With r2SCAN shifted to the HSE06 gap, we obtain for Cr3ScMg2Se8 (R-3m, #166) a refractive index at 589 nm (across c) of 3.24 and a refractive index at 589 nm (along c) of 3.26. Calculations on Sn2AlLa2 (C2/m, #12) with r²SCAN yield an elastic constant (C11) of 111 GPa, an elastic constant (C12) of 23.9 GPa, an elastic constant (C13) of 26.0 GPa, an elastic constant (C22) of 115 GPa, an elastic constant (C23) of 52.9 GPa and an elastic constant (C33) of 99.7 GPa.